{"compound": "orthorhombic Ti₂IrSi₅", "space_group": "C222", "method": "HSE", "theoretical band gap E_g [eV]": 0.0}
{"compound": "tetragonal CoGa₂Se₄", "space_group": "I4̄2m", "system": "+1.5% isotropic strain within the (001) plane", "method": "PBEsol+DMFT", "theoretical band gap E_g [eV]": 1.2}